A Mn substitutional on Ga in ZnGaInO4 (P2/m) (Ga and Zn ordered in rows, charge +1, spin 3/2, about Cs symmetry, nucleus: O with 1 Mn at 1.85 Å, 1 Ga at 1.90 Å and 1 Zn at 2.07 Å, 1.85 Å from the atom with the most spin, mean of 2 alike) was studied in DFT-HSE06, where its p contribution to the site's PAW-sphere spin magnetisation equals 0.014 electrons.

A F–Al defect pair (F_O–Al_Hf) in monoclinic HfO2 (charge +1, spin 1/2, on the O site with 3 Hf at a mean 2.08 Å, about C1 symmetry, nucleus: O with 3 Hf at 2.12 to 2.21 Å and 1 O at 2.40 Å, with the most spin) was studied in DFT-HSE06 (remark: a lower, rearranged state exists), where its p contribution to the site's PAW-sphere spin magnetisation equals 0.598 electrons.